First-principles data

- Sc4RhPd3 (P4/mmm), In substituting for Pd (next to 6 Pd and 8 Sc), 1 in 12: HSE06 substitution energy E_sub 1.34 eV
- CoGe₄Pt (R3̄m), substitutional Ga impurity at the Pt site (Ga_{Pt}), 1 in 4: r²SCAN-L electronic density of states near the Fermi level (within about 0.4 eV) 0.380 states/eV per atom
- CaIrSn (P-62m): MACE-MPA-0 (machine-learned potential) softest optical mode frequency at q = 0 (negative if unstable) 51.88 1/cm
- CoNi₂Zn (R3̄m), (101̄0) surface, 4.3 Å film: PBEsol vacuum work function 4.71 eV
- LuPtSn (P31m), neutral Lu vacancy, 27-atom cell, from the pure elements: optB88-vdW (remark: doubtful: it includes the strain energy of another functional's geometry) formation energy E_f 2.92 eV
- BaBiCdF (P4/nmm): PBEsol softest optical mode frequency at q = 0 (negative if unstable) 16.16 1/cm
- LaAu2ZnAl (I-4m2), (100) surface, 4.2 Å film: HSE06 (remark: doubtful: it includes the strain energy of another functional's geometry) γ_surf 1.19 J/m²
- In6Al7 (R-3m), (10-11) surface, 9.5 Å film: HSE06 (remark: doubtful: it includes the strain energy of another functional's geometry) γ_surf 0.58 J/m²
- Ta3W2Ru (P4/mmm): MS-B86bl (remark: doubtful: it includes the strain energy of another functional's geometry) heat of formation -0.23 eV/atom
- Mg₄NiO₈Zn₃ (P3m1): r²SCAN magnetic moment per atom 0.12 Bohr magnetons per atom
- AgCo₄Nb (F4̄3m): r²SCAN electronic density of states near the Fermi level (within about 0.4 eV) 0.975 states/eV per atom, electron spin polarization in an energy window around EF -49.43 %, highest spin magnetic moment among all atomic sites 1.777 Bohr magnetons
- Ca₅GaGe₂ (I4/mcm), substitutional In impurity at the Ga site (In_{Ga}), 1 in 4: r²SCAN+SOC (remark: doubtful: the average over energy may be far from the value at the Fermi level itself, and can even change the other way) electronic density of states near the Fermi level (within about 0.4 eV) 0.589 states/eV per atom
- InTi₈ (I4/mmm), (100) surface, 13.3 Å film: r²SCAN+D3(BJ)-ATM theoretical electronic band gap 0.00 eV
- Rb₂SnSrTe₄ (I4̄2m), (001) surface, 11.9 Å film: HSE06 theoretical lowest direct band-gap energy E_dir 1.748 eV
- MgYSn2 (P4/mmm), neutral Sn-on-Y antisite, 32-atom cell, from the pure elements: r²SCAN formation energy E_f 2.84 eV
- CaInZn (P31m), substitutional Ni impurity at the Zn site (Ni_{Zn}), 1 in 9: HSE06 electronic density of states near the Fermi level (within about 0.4 eV) 0.468 states/eV per atom
- Au₂CsP (Cmcm), (110) surface, 8.7 Å film: HSE12 ionization energy 3.81 eV
- Al₅As₃Ga₃P₅ (Cm): r²SCAN+D3(BJ) theoretical largest spacing between adjacent energy levels near the Fermi level 1.743 eV, theoretical energy gap between occupied and unoccupied states 1.743 eV
- S₂Se₂VW (P3m1), neutral Se vacancy defect (Va_{Se}) (site 2 of 4), 36-atom cell, from the pure elements: rVV10 formation energy E_f 2.57 eV
- GePdRuSi (Pmn2₁): mBEEF theoretical energy gap between occupied and unoccupied states 0.000 eV
- Ag₂GaSiSr (I4mm), (100) surface, 6.7 Å film: HISS electronic density of states near the Fermi level (within about 0.2 eV) 0.476 states/eV per atom
- Cd₃Se₄Te₄Zn₅ (R3m), substitutional S impurity at the Se site (S_{Se}) (site 4 of 4), 1 in 12: BEEF-vdW (remark: doubtful: it includes the strain energy of another functional's geometry) substitution energy E_sub -0.14 eV
- Sr2LaCu9 (C2/m), Zn substituting for Cu (site 3 of 3), 1 in 27: PET-OMAD-S (machine-learned potential) substitution energy E_sub -0.37 eV
- Hf₃OZr (R3̄m), substitutional Ti impurity at the Zr site (Ti_{Zr}), 1 in 7: MACE-MPA-0 (machine-learned potential) substitution energy E_sub 0.04 eV
- CoSiY (P4/nmm), (100) surface, 7.8 Å film: r²SCAN+rVV10 electronic density of states near the Fermi level (within about 0.2 eV) 0.576 states/eV per atom
- ZrF₄ (zirconium tetrafluoride) (Ccce), sheet, 1 layer: EV93 ionization energy 9.33 eV
- Al₈CuPt₂Rh (P422), substitutional Zn impurity at the Al site (Zn_{Al}), 1 in 16: r²SCAN electronic density of states near the Fermi level (within about 0.4 eV) 0.376 states/eV per atom
- AsGa₃NSb (Imm2): r²SCAN+SOC mean atomic volume 20.1 Å³/atom
- Al₂AuCa₂Ge₂Pd (Pm): r²SCAN-L theoretical electronic band gap 0.00 eV
- Co₃CuNi (Cm): PBEsol heat of formation 0.08 eV/atom
- Ag₂HgS₄Si (Pmn2₁), substitutional Sb impurity at the Hg site (Sb_{Hg}), 1 in 4: r²SCAN+D3(BJ)-ATM substitution energy E_sub 1.17 eV
- PtS₃TeZr (P3m1), substitutional vanadium impurity at the Pt site, 1 in 4: rVV10 (remark: doubtful: the moment doesn't fit the electron count, so bands are partly filled on this k-mesh) electronic density of states near the Fermi level (within about 0.4 eV) 0.341 states/eV per atom, electron spin polarization in an energy window around EF 21.00 %, net spin magnetization integrated over the cell 0.777 Bohr magnetons, highest spin magnetic moment among all atomic sites 0.717 Bohr magnetons